Simulation summary

Within GGA-PBEsol, Cu₄GeMg₂S₆Se₂Si (Cm, #8) (pressure: 5 GPa) is found to have an electron effective mass of 0.24 m0.
Within GGA-PBEsol, the barium lanthanum tantalum oxide Ba₂LaTaO₆ (R-3, #148) (biaxially strained by -1.5% in the (11-20) plane) (remark: doubtful: two programs disagree under PBEsol) is found to have an electron effective mass of 0.74 m0.
Al₄CaCd₄N₈Sr (P1, #1) was studied in r²SCAN, where its electron effective mass equals 0.25 m0.
the potassium gold arsenide KAu₂As (Cmcm, #63) was studied in HLE16, where its electron effective mass equals 0.20 m0.
Within HSE, CaMg5As4 (P-3m1) (+1% biaxial strain in the (0001) plane) is found to have an electron effective mass of 0.34 m0.
Within GGA-PBEsol, AlAs₇Ga₆InSb (Cm, #8) ([001] axis strained uniaxially by -0.5%) (remark: doubtful: the gap is so narrow that the bands may be inverted) is found to have an electron effective mass of 0.03 m0.
Within GGA-PBEsol, CInOY (R-3m, #166) is found to have an electron effective mass of 0.23 m0.
Within LDA, C₉H₉ClO₃ (P2₁, #4) (pressure: 2 GPa) (remark: doubtful: the k-points may have missed a band edge, or a crossing of bands) is found to have an electron effective mass of 5.76 m0.
CdSiO3 (P21/c) was studied in mTASK, where its electron effective mass equals 0.42 m0.
Within GGA-PBEsol, the magnesium mercury zinc sulfide Mg₂HgZnS₄ (Cm, #8) is found to have an electron effective mass of 0.15 m0.
Within GGA-PBEsol, pseudobrookite-type Al₂O₅Ti (biaxially strained by +1.2% in the (001) plane) is found to have an electron effective mass of 2.64 m0.
Within r²SCAN, the magnesium gallium hafnium nitride MgGa₂HfN₄ (P2/m, #10) is found to have an electron effective mass of 0.45 m0.